CoC4N2H4Cl2, neutral N-on-C antisite in a sheet, supercell of 26 atoms by HSEsol → net spin magnetic moment per cell 7 μ_B, maximum local spin moment 2.670 μ_B
SnFBr [P21/m, monoclinic], ultrathin sheet, 1L by r²SCAN+rVV10 → mean distance to the closest neighbouring atom 2.303 Å, z_max − z_min of the atomic positions 3.354 Å, lattice parameter a 4.408 Å, unit-cell parameter b 6.186 Å
6H-Ba3SrTa2O9, neutral Ba vacancy (12-fold site), 30-atom supercell, elemental reference states by SevenNet-0 (machine-learned potential) → formation energy E_f 7.59 eV
NbVN2 [Imm2, orthorhombic] by PBEsol → volume 9.6 Å3/atom
NaMg2AlS4 [I-42m, tetragonal], In-on-Al substitution, 1 out of 8 by PBEsol → substitutional energy 1.49 eV
Ta5WCN5 [Pm, monoclinic] by PBEsol → DOS near E_F (about ±0.4 eV) 0.160 states/eV per atom
Zr6CO2, (10-10) film, about 15 Å thick (on the ordered crystal's own axes) by HSE06 → DOS near E_F (about ±0.2 eV) 0.544 states/eV per atom
Ag5In3 [Cmmm, orthorhombic], Al-on-In substitution (next to 8 Ag and 4 In), 1 out of 12 by r2SCAN → DOS near E_F (about ±0.4 eV) 0.295 states/eV per atom
aluminium arsenate (AlAsO4) [Cmmm, orthorhombic] by PBEsol → lowest zone-center optical phonon frequency (negative if imaginary) 165.7 1/cm
CuGa4 [P3121] by PET-OMat-S (machine-learned potential) → ΔH_f -0.02 eV/atom
Hf3Zr3CN3 [P1], neutral Hf vacancy (site 3 of 3), 30-atom cell by PBEsol → DOS near E_F (about ±0.4 eV) 0.496 states/eV per atom
Sr2MnFeO6 [P4/mmm, tetragonal], neutral O vacancy (next to 1 Fe and 1 Mn), 40-atom supercell, elemental reference states by r2SCAN → formation energy E_f 1.42 eV
Hf3VS8 [P2/m, monoclinic], Ta-on-Hf substitution (site 1 of 3), 1 out of 6 by r²SCAN+D3(BJ) → substitutional energy 1.84 eV
Hf6Si2P [P-62m] by PET-OMat-S (machine-learned potential) → ΔH_f -0.76 eV/atom
SnCd3SSe3 [Fmm2, orthorhombic] by HSE06 → DOS near E_F (about ±0.4 eV) 0.096 states/eV per atom
In4GaNAs4 [I-4] by PBEsol (remark: without LO-TO splitting) → highest Γ-point phonon frequency 476 1/cm
CrCo5As [P4/mmm, tetragonal], neutral Cr vacancy, supercell of 28 atoms by PBEsol (remark: doubtful) → average displacement of first-nearest-neighbor atoms away from the defect site -0.051 Å, max. displacement of host atoms 0.091 Å
Ba2NiZn [R3m], (11-20) surface, 8.7 Å film by r2SCAN → γ_surf 0.48 J m⁻²
HfTiTaPd [P4mm, tetragonal] by PBEsol (remark: without LO-TO splitting) → highest Γ-point phonon frequency 245 1/cm
AuInTe2 [I-42m, tetragonal] by PBEsol → volume 33.1 Å3/atom
Ir2RhCoAl4 [R-3m], Ga substituting for Al (next to 6 Al, 3 Co, 4 Ir and 1 Rh), 1 in 16 by PBEsol+DMFT → largest long-lived d-shell local moment in the paramagnetic state 0.331 μ_B, largest instantaneous d-shell magnetic moment 1.374 μ_B
Cu2RuPtZn [C2, monoclinic] by PET-OMAD-S (machine-learned potential) → ΔH_f 0.01 eV/atom
WAl5 [P6322, hexagonal], Bi-on-Al substitution (site 3 of 3), 1 out of 30 by PBEsol → DOS near E_F (about ±0.4 eV) 0.239 states/eV per atom
Mn2FeAs [F-43m, cubic] by r2SCAN (remark: doubtful) → DOS near E_F (about ±0.2 eV) 0.433 states/eV per atom, Fermi-surface average of v_F 2.742 10⁵ m/s, spin polarization near E_F 98.07 %, maximum local spin moment 3.004 μ_B
HfWAg [P4/nmm, tetragonal] by HISS → calculated E_g 0.00 eV
Sr2Mg6Sn3 (10-10) surface [P-62m, hexagonal], slab thickness = 14.9 Å by r²SCAN+rVV10 (remark: doubtful: it includes the strain energy of another functional's geometry) → γ_surf 0.73 J m⁻²
ordered Ta0.25Nb0.75Pt2 [Immm, orthorhombic] by PBEsol → DOS near E_F (about ±0.4 eV) 0.458 states/eV per atom, Hill shear modulus 70.05 GPa, aggregate Young's modulus Y (VRH) 193.2 GPa, max. Γ phonon freq. (computed cell) 204.2 1/cm, Poisson's ratio (Voigt–Reuss–Hill average) 0.379, polycrystalline longitudinal sound velocity 4.530 km/s
K2GeSe3 [P-1], Sr substituting for K (site 1 of 2), 1 in 12 by r2SCAN → lattice parameter a 6.921 Å, unit-cell parameter b 7.526 Å, c-axis lattice parameter 8.555 Å, mean distance between the dopant and its 6 nearest neighbours 3.192 Å, ΔV_atom/V_atom -1.036 %
ordered Sn0.125Ge0.625Si0.25 [Pm, monoclinic], neutral Si-on-Sn antisite, 32-atom supercell, elemental reference states by vdW-DF3-opt2 (remark: doubtful: it includes the strain energy of another functional's geometry) → formation energy E_f -0.39 eV
ordered ScAs0.5Sb0.5 [P4/mmm, tetragonal] by PET-OMat-S (machine-learned potential) → elastic stiffness constant C44 26.67 GPa, Poisson's ratio (Voigt–Reuss–Hill average) 0.268, polycrystalline longitudinal sound velocity 4.942 km/s, transverse acoustic velocity v_T in polycrystalline form 2.782 km/s, elastic-constant Debye temperature T_D 323.1 K
CoRhF6 (11-20) surface [R-3, rhombohedral], slab thickness = 9.9 Å by r2SCAN → magnetization M 0.50 μ_B/atom
La3AlO [Cmcm], (100) surface, 3.8 Å film by r2SCAN → γ_surf 0.76 J m⁻²